Simulation summary

Q: What does OFR2 give for trigonal TlGeSbCl6 (space group P312) (remark: doubtful)?
A: The me* is 0.56 m_e.

Q: What does MACE-MPA-0 (machine-learned potential) give for monoclinic Ag3AlGa2O6 (space group C2/m)?
A: The vt (polycrystal) is 2.994 km/s and the Debye temperature derived from elastic moduli is 433.6 K.

Q: What does PET-OMat-S (machine-learned potential) give for tetragonal BaAgSiGe2 (space group I4mm)?
A: The elastic stiffness coefficient c44 is 37.47 GPa, the Poisson's ratio (Hill) is 0.291, the longitudinal sound velocity vl (polycrystalline) is 3.943 km/s, the vt (polycrystal) is 2.142 km/s and the Debye temperature derived from elastic moduli is 250.3 K.

Task: estimate the TM result for cubic MoNb (space group Fd-3m) (on the lattice of TaNb) (remark: doubtful).
Answer: average Fermi velocity 6.108 10⁵ m/s